compound  symmetry  functional  calculated Eg^SOC [eV]
Ca₈Rh₂Au  Cm  r2SCAN  0.00
ordered TiSb₀.₅As₀.₂₅P₀.₂₅  P3̄m1  r2SCAN  0.00
Ag₂PoSe₃  C2/c  r²SCAN+rVV10  0.00
LiTlPaS₄  P2₁/m  HSE06  0.00